Formula & Case & Method & Remark & Mixing energy relative to isostructural BN and AlN sheets [meV per atom] \\
\hline
Al3BN4 & two-dimensional crystal & revPBE & doubtful: the cell and its end members may not have kept one structure & 195.9 \\
AlBN2 & sheet & rSCAN & doubtful: the cell and its end members may not have kept one structure & 301.8 \\